{"formula": "SnSe2", "sg": "R-3m", "xc": "PET-OMat-S (machine-learned potential)", "remark": "doubtful: it includes the strain energy of another functional's geometry", "formation energy from the elements [eV/atom]": -0.3, "experiment": "SnSe2 (P-3m1): formation enthalpy = -124.7 kJ/mol (298 K)"}